First-principles data

PBEsol run on RuNi₈ [I4/mmm, no. 139] finished: density of states within about 0.4 eV of the Fermi level = 1.474 states/eV per atom, spin polarisation near the Fermi level = -29.67 %, largest spin moment on one atom = 0.960 μB
r2SCAN run on HfTi₃C₂N₂ [P4/mmm, no. 123], neutral antisite Hf on the Ti sublattice (next to 4 C and 2 N), 32-atom supercell finished: density of states within about 0.4 eV of the Fermi level = 0.289 states/eV per atom
PBEsol run on TiMn₂Al [Fm3̄m, no. 225], neutral Ti vacancy, 32-atom supercell (remark: doubtful) finished: density of states within about 0.4 eV of the Fermi level = 0.733 states/eV per atom, spin polarisation near the Fermi level = -57.45 %, net spin moment of the cell = 26.47 μB, largest spin moment on one atom = 2.190 μB
HSE06 run on MoSi₇C₈ [P3m1, no. 156], substitutional In impurity at the Si site (site 4 of 7), 4.76% In doping finished: density of states within about 0.4 eV of the Fermi level = 0.096 states/eV per atom
BEEF-vdW run on Sc₆AsP₂Sb₃ [C2/m, no. 12], neutral O interstitial, 36-atom supercell finished: density of states within about 0.4 eV of the Fermi level = 0.277 states/eV per atom
optB88-vdW run on MoNi₂Si₃ [R3m, no. 160] finished: density of states within about 0.4 eV of the Fermi level = 0.480 states/eV per atom
PBEsol+SOC run on CrPd5P [P4/mmm], neutral P-on-Cr antisite, 28-atom cell finished: density of states within about 0.4 eV of the Fermi level = 0.615 states/eV per atom, net spin moment of the cell = 11.18 μB, largest spin moment on one atom = 3.300 μB, largest orbital moment on one atom, in size = 0.023 μB
optB88-vdW run on TaW₃Se₆Te₂ [P3m1, no. 156], substitutional Sb impurity at the Te site (next to 3 Ta), 1 of 6 replaced finished: density of states within about 0.4 eV of the Fermi level = 0.237 states/eV per atom